DFT results

1. Mo(110) slab with a p(2×1) array of O adatoms in threefold-coordinated hollows (½ monolayer), surface Mo atom (bonded to O and 10 Mo, and to O of the adsorbate; 1.1 Å below the adsorbate-free surface's top heavy atom; one of 2 alike) beside intact adsorbed MoO2Cl2, surface coverage 0.89 nm⁻²: r2SCAN+rVV10 (remark: partly dissociated, with a bond stretched by over 18%) Mo–O bond length 2.07 Å, min. Mo-Mo bond distance 2.59 Å, longest Mo-Mo bond distance 3.28 Å, interatomic distance of the Mo-O bond (substrate to adsorbate) 2.20 Å